Simulation summary

When Ge₃N₈Si₃ (#166) is calculated with revPBE (remark: doubtful: it includes the strain energy of another functional's geometry), the E_mix (ref. Ge₃N₄ and Si₃N₄, both Fd3̄m) is 81.24 meV per atom.